Calculated properties

Mn2HfC2 (P-421m, tetragonal) was studied in r2SCAN, where its formation energy equals -0.45 eV per atom. LiBiO2(OH)2 (P21/c) was studied in HSE06, where its theoretical band gap equals 2.25 eV. SnGaAgO2 (P-3, trigonal) was studied in r²SCAN+rVV10, where its formation energy equals -1.22 eV per atom. RuZrP2 (Pnma, orthorhombic) was studied in r²SCAN+rVV10, where its density equals 6.69 g/cm³, its energy above competing phases equals 98 meV/atom, its cohesive energy equals 5.96 eV/atom and its states at Fermi level equals 0.14 per eV per atom. Ru18Fe2Ti9B8 (P4/mbm, tetragonal) was studied in r2SCAN, where its formation energy equals -0.60 eV per atom. Within r²SCAN+U, AlCoCa2O5 (P21/c, monoclinic) is found to have a magnetic moment of 0.00 μB per atom. Within r²SCAN+rVV10, HfNiAs2 (R-3m) is found to have a formation energy of -0.74 eV per atom. MgAg4CaO4 (P-1, triclinic) was studied in r2SCAN, where its formation energy equals -1.25 eV per atom.